Simulation summary

missing O atom with H added, near the boundary of amorphous SiO2 on amorphous InGaZnO4, within non-crystalline InGaZnO4, 1.3 Å from interface no. 1 | HISS (remark: one site in one model; a metastable level in HSE06; the glass itself may hold the carrier; the passivant doesn't stay bonded at the defect; includes a wider rearrangement of the stack; the same calculation in HSE06 missed its lab check) | transition level above valence band of amorphous InGaZnO4 (+2/+1) 2.72 eV